## a regular Si atom (as a self-trapping site) near the interface of SiO2 on Si(001) (model 4), 2.9 Å into the amorphous SiO2 from interface 1, at a site bonded to 4 O
HSE results
remark: one site in one model; shallow levels aren't counted
stable charge across the gap of Si: 0.00 e